1. Nb2WIrO8 (Imm2, no. 44): LAK (remark: doubtful: it includes the strain energy of another functional's geometry) ΔH_f -2.18 eV/atom
2. CaLa2HfO6 (P-6m2, no. 187): rSCAN m_e* 0.78 mₑ